Q: What does PET-OMat-S (machine-learned potential) give for MoCoGaC [No. 164]?
A: The E_form is -0.08 eV/atom.

Q: What does PBEsol give for LuVN2 [No. 194]?
A: The E_form is -1.50 eV/atom.